First-principles data

compound & system & theory & remark & classical barrier for hole capture at charge state +1 (configuration-coordinate diagram) [eV] & activation barrier for capture of a hole at charge +1, Marcus model [eV] \\
\hline
m-HfO$_{2}$ & complex of H in an interstitial position and a substitutional N impurity at the O site, O site surrounded by 3 Hf atoms averaging 2.08 Å away, m$_{tot}$(q = +2) = 0 μB, m$_{tot}$(q = +1) = 1 μB & HSE06 & a lower electronic state was found; one charge is never the lowest (negative U); the carrier changes its orbital on the way; one vibration describes it poorly; the host also self-traps holes; such barriers missed their lab check, and real ones can be far lower & 0.24 & 0.12 \\